monoclinic ZnAl2SiN4 [Pm] / PET-MAD-S 1.6+D3(BJ) (machine-learned potential) / softest optical mode frequency at q = 0 (negative if unstable) 164.6 cm⁻¹
hexagonal HfSe [P-6m2], cell parameters taken from TiSe / PET-OMat-S (machine-learned potential) / softest optical mode frequency at q = 0 (negative if unstable) 258.5 cm⁻¹
hexagonal W2GeC [P6_3/mmc] / GGA-PBEsol / softest optical mode frequency at q = 0 (negative if unstable) 56.22 cm⁻¹
HfZr2N [C2], +1% uniaxial strain along [100] / r²SCAN / softest optical mode frequency at q = 0 (negative if unstable) 92.23 cm⁻¹